[TASK] MgCdS2 (R3m), (11-20) surface, 10.2 Å film: ionization energy = 6.3 eV
[r²SCAN+SOC] (0 0 1) Ca2BiF surface (No. 14), 10.3 Å thin film: ionization energy = 3.8 eV